First-principles data

## Pt5Ca2P2 in P4/mmm
r2SCAN results
incompressibility: 147 GPa

## SnNiCoZr in F-43m
r2SCAN results
incompressibility: 151 GPa